| formula | space group | case | method | remark | result |
|---|---|---|---|---|---|
| amorphous phase of In-Ga-Zn-O with 2:1:3 cation stoichiometry | - | O atom (bonded to 2 In, 1 Ga and 1 Zn; 2.78 Å from the defect) at an O vacancy holding one H (charge +1; as H on metal; the missing O was bonded to 1 In, 1 Ga and 1 Zn; nearest metals Zn at 1.9 Å, In at 2.2 Å, In at 3.0 Å, Zn at 3.1 Å and Zn at 3.1 Å) | LAK on r2SCAN geometries | such values missed their lab check; a learned potential made the glass; includes a lasting rearrangement of the glass; the sign means little, as η is near 1 | nuclear quadrupole coupling constant C_Q of ¹⁷O -1.71 MHz |
| Cu (copper) | Fm-3m | brittle cleavage along a (100) sheet of S solutes occupying Cu lattice sites, S coverage 3.92 atoms nm⁻² or 1 per 4 primitive 1×1 cells, no net cell charge, cleavage through a 1.79 Å interlayer gap | DFT-r2SCAN | - | rigid decohesion energy at an opening of 0.25 Å 0.207 J m-2; rigid decohesion energy at an opening of 0.45 Å 0.520 J m-2; rigid decohesion energy at an opening of 0.55 Å 0.692 J m-2; rigid decohesion energy at an opening of 0.65 Å 0.864 J m-2; rigid decohesion energy at an opening of 0.9 Å 1.269 J m-2; rigid decohesion energy at an opening of 1.4 Å 1.876 J m-2 |
| HfSiO4 (hafnium silicate) | I41/amd | Hf-site Sc, charge 0, spin 1/2, about C1 symmetry, nucleus: Si with 4 O at 1.59 to 1.67 Å, 1.67 Å from the atom with the most spin | DFT-HSE06 | a lower, rearranged state exists; the isotropic part lacks core polarization | ²⁹Si A-tensor principal component of least magnitude 23.2 MHz; ²⁹Si hyperfine parameter A2 (principal values ordered by magnitude) 24.8 MHz; largest-magnitude principal component of A(²⁹Si) 25.9 MHz |
| gaseous PdCp2 | - | name: bis(cyclopentadienyl)palladium | B2GP-PLYP-D3(BJ)//ωB97X-D3(BJ) | not checked against measurements; a ground state's spin is unsure; a structure keeps a stray imaginary mode | IE_ad 5.63 eV |
| surface reaction MoO2I2_ads → MoO2I_ads + I_ads on Mo(321) with 7.2 × 10¹⁴ cm⁻² of preadsorbed CO | - | 1.11 nm² of surface per periodic cell | harmonic transition-state theory on r2SCAN+rVV10//rev-vdW-DF2 | the same calculation in rev-vdW-DF2 missed its lab check on clean surfaces' barriers; the saddle has no imaginary mode on a rigid slab; the surface itself rearranges; the layer rearranges into a higher form than its reference, and a lower one may exist; may be too fast, as any rise to the separated fragments isn't counted | log10 of the probability of reaction per impinging gas molecule at 300 °C, provided the layer does not block it 0.0 |
| gaseous GeS | - | name: germanium monosulfide | binary-encounter-Bethe (BEB) theory on G0W0 levels//ωB97X-D3(BJ) | this method missed its lab check | peak value of the total electron ionisation cross-section Q_ion 8.01 Å² |
| the reaction Si2H6* → SiH3SiH2* + H* on Ni/Si-terminated NiSi(111) precovered with 1.9 (EtCp) per nm² | - | 1.54 nm² cell | RPBE//rev-vdW-DF2 | the reactant is unbound in this method, so this means little | Ea from the adsorbed reactant 0.28 eV |
| BaTiO3 (barium titanate) | P4mm | tetragonal perovskite, (010)[101] shear, other stresses relaxed | DFT-r2SCAN | in r2SCAN the structure is unstable, or nearly so, even before it's strained; the structure may change to another form before the highest stress | true shear stress at a shear strain of 15.8% 10.3 GPa; true shear stress at a shear strain of 17.5% 10.4 GPa; true shear stress at a shear strain of 19.2% 10.2 GPa; true shear stress at a shear strain of 21% 10.2 GPa; true shear stress at a shear strain of 24.5% 10.5 GPa; true shear stress at a shear strain of 28% 11.1 GPa |
| Si(100)-(2×1) with one OH–H pair on every dimer, OH all on the same side of the row | - | recoil ejection of SiH from the surface, SiH group with 3 Si–Si bonds to the solid and its Si at 2.04 Å below the outermost atom, launched as a whole along the outward normal, 1.18 nm² surface cell, T = 0 K | r2SCAN+rVV10 on r2SCAN geometries | the same calculation in r2SCAN missed its lab check on differences between elements' cohesive energies | unrelaxed binding energy of SiH (cost of removal as a neutral unit, all atoms fixed) 7.14 eV |
| α-cristobalite SiO2(101) with 4.9 single silanols per nm² | - | surface O atom (bonded to H and Si, and to Ta of the adsorbate; donating an H bond to O; 0.1 Å below the adsorbate-free surface's top heavy atom) beside the adsorbed product of the step O-TaCl4* + NH3 → O-TaCl3(NH2)* + HCl (earlier: TaCl5 binds at O-H and loses Cl as HCl), coverage 0.61 per nm² | PBEsol ΔSCF on r2SCAN+rVV10 geometries | its lab check passed, but had no case like this; the product may have lower forms | O 1s core ionization energy (relative to the vacuum level of the surface with no adsorbate, calibrated using one experimental peak) 539.08 eV; O 1s binding energy shift relative to the substrate peak 1.14 eV |
| cubic zinc-blende AlN with 12.5% of the cations substituted by Sr and 12.5% by Sn | - | σ = 0, single SQS configuration, Al36Sr6Sn6N48 | r2SCAN+rVV10 | - | effective coordination number of Al 3.9; average length of bonds to Al 1.912 angstrom; effective coordination number of Sn 4.0; average length of bonds to Sn 2.065 angstrom; effective coordination number of Sr 4.0; average length of bonds to Sr 2.376 angstrom |
| ordered Mg0.5Zn0.5O | Pmc21 | Zn-site Pt, atomically ordered alloy | r2SCAN with HSE06 band edges | a charge may not be stable | lowest stable charge state -2 e |
| reaction Al(C2H5)3* → Al(C2H5)2* + C2H5* on Al-terminated γ-TiAl(110) precovered with 6.6 C2H5 per nm² | - | 1.37 nm² of surface per periodic cell | harmonic transition-state theory on r2SCAN+rVV10//rev-vdW-DF2 | the same calculation in rev-vdW-DF2 missed its lab check on clean surfaces' barriers; the surface itself rearranges; an adsorbed state may be short-lived; the barrier may be too high, as the path starts above the reactants' lowest state; the saddle has no imaginary mode on a rigid slab; the layer rearranges into a higher form than its reference, and a lower one may exist; may include a further rebuilding of the surface; the slab's lower magnetic state isn't used; may be too fast, as any rise to the separated fragments isn't counted | log10 of the rate constant of the forward reaction in s⁻¹ at 200 °C -21.7; log10 of the rate constant of the forward reaction in s⁻¹ at 300 °C -16.4; log10 of the rate constant of the forward reaction in s⁻¹ at 400 °C -12.6 |
| InAs (indium arsenide) | F-43m | (111)[11-2] shear at a constant hydrostatic pressure of 4 GPa, other stress components relaxed, stress and strain relative to the hydrostatic state | DFT-r2SCAN | - | minimum acoustic wave modulus ρv_min² (28% shear strain) 3.5 GPa |
| monoclinic gallium oxide | - | Mg–Sn complex (Mg_Ga–Sn_Ga), charge +1, spin 1/2, on the Ga site with 6 O at a mean 2.00 Å and the Ga site with 6 O at a mean 2.00 Å, about C1 symmetry, nucleus: O with 3 Ga at 1.85 to 1.93 Å, 2.76 Å from the atom with the most spin | PBEsol on HSE06 geometries | - | isotropic part of the ¹⁷O hyperfine tensor -3.68 MHz; uniaxial hyperfine constant b of the oxygen-17 nucleus (A∥ = a + 2b) -9.68 MHz; oxygen-17 quadrupole coupling constant (QCC) 5.87 MHz; local spin population from Voronoi analysis 0.060 electrons |
| W2C (ditungsten carbide) | P-31m | Cr dissolved, element-rich limits at μi = μi(pure element) or where a vacancy formation energy reaches zero, other compounds neglected | optB86b-vdW on r2SCAN geometries | the same calculation in r2SCAN missed its lab check | activation energy for W-vacancy-mediated diffusion at equilibrium under W-rich conditions, referenced to the most stable site 3.99 eV; C-rich equilibrium activation enthalpy of diffusion via V_W, with its most stable site as the zero of energy 3.91 eV |
| gaseous NiS | - | name: nickel monosulfide | binary-encounter-Bethe (BEB) theory on Hartree-Fock orbitals with an ωB97M-V threshold | not checked against measurements | total electron-impact ionization cross section at 10 eV 0.301 Å²; total electron-impact ionization cross section at 12 eV 1.04 Å²; total electron-impact ionization cross section at 15 eV 2.15 Å² |
| HfZrO4 | Pc | F on O's site next to Y on Hf's site, polar orthorhombic phase, Hf and Zr in alternate (001) planes, charge -1, spin 1/2, on the O site with 1 Hf and 2 Zr at a mean 2.11 Å, about C1 symmetry, nucleus: O with 2 Zr at 2.03 to 2.22 Å, 1 Hf at 2.11 Å and 1 Y at 3.00 Å, 2.22 Å from the atom with the most spin | DD-PBE0 on HSE06 geometries | this charge is never the stable one | isotropic part of the ¹⁷O hyperfine tensor -4.27 MHz; uniaxial hyperfine constant b of the oxygen-17 nucleus (A∥ = a + 2b) -4.27 MHz; oxygen-17 quadrupole coupling constant (QCC) 1.47 MHz; local spin population from Voronoi analysis 0.058 electrons |
| Sc-O bond breaking by F⁻(aq) in Sc2O3 modeled as a ScCl2(H2O)-OSc(OH)2(H2O) cluster | - | plus 3 explicit H2O, etchant conc. 1 M, route beginning with attachment of the incoming group to the metal | ωB97M-V/C-PCM//B3LYP-D4 | this method missed its lab check; the change with temperature is unreliable; another path, with a much lower barrier, may be taken instead; the metal has fewer neighbors than in many solids, so may react far more easily than its film; the metal may hold too few waters; ωB97M-V's barriers on metals are below measured ones; forms with a further bridge, which can be much lower, were left out | log10 of the Eyring rate constant per bond (s⁻¹) at 80 °C and 1 M etchant 4.1 |
| reaction Ni(acac)2* → Ni(CH3C(O)CHC(CH2)O)(acac)* + H* on Al-terminated Ni2Al3(10-11) | - | acac: acetylacetonate | harmonic transition-state theory on r2SCAN+rVV10//rev-vdW-DF2 | the same calculation in rev-vdW-DF2 missed its lab check on barriers | log10 of the rate constant of the forward reaction in s⁻¹ at 200 °C 3.5; log10 of the rate constant of the forward reaction in s⁻¹ at 300 °C 5.0; log10 of the rate constant of the forward reaction in s⁻¹ at 400 °C 6.1; 300 °C reverse rate constant per site at unit coverages, log10(k/s⁻¹) 2.8; log10 of the probability of reaction per surface impingement from the gas at 300 °C 0.0 |
| gas-phase ion-pair formation e⁻ + BCl2(iPr-amd) → BCl(iPr-amd)⁺ + Cl⁻ + e⁻ | - | iPr-amd: N,N'-diisopropylacetamidinato | ωB97M-V//ωB97X-D3(BJ) | not checked against measurements | thermochemical threshold at 0 K 6.10 eV |
| uncovered (111) face of platinum | - | Si atom (in Cl2Si; bonded to 2 Cl, and to 2 Pt of the surface) of reacted SiH2Cl2 (split into Cl2Si (on Pt) and 2 × H (on Pt)), at a coverage of 0.94/nm² | r2SCAN+rVV10 | other products may be lower | bonded Si–Cl distance 2.05 angstrom; distance from adsorbate Si to the bonded surface Pt atom 2.28 angstrom; vertical offset Δz from the highest non-H atom of the pre-adsorption surface 2.0 angstrom |
| Ta diffusion along the coincidence interface of Ru(0001) with N-terminated TiN(111) | - | surface cell ratio 16:13, misorientation 13.9°, ε1 = 0.3% and ε2 = 0.3% in TiN | DFT-r2SCAN | this method missed its lab check; an idealized interface | segregation energy from the Ru lattice interior, most stable bulk site as reference (negative = stable segregation) -1.79 eV |
| amorphous SiOₓ with x = 1.75 (modelled as Si40O70) | - | one N2 molecule, at one cell's lowest site, centred 3.39 Å from the nearest atom of the undisturbed glass, closest contact N to O 3.22 Å | rev-vdW-DF2 on r2SCAN+rVV10 geometries | not checked against measurements; the glass is a bond-switching model | insertion energy (from the gas phase, negative when bound) -0.33 eV |